Ca3MgZn2N2P2 in Pm by r2SCAN => E$_{onset}$ (α = 10 μm⁻¹) 2.527 eV, reflectivity at 589 nm 29.30 %, real refractive index (589 nm) 3.357, k at 589 nm 0.087, real refractive index (193 nm) 1.666, k at 193 nm 1.770
TiZnCd2In3 in C2/m by HSE06 => computed VBM–CBM gap 0.00 eV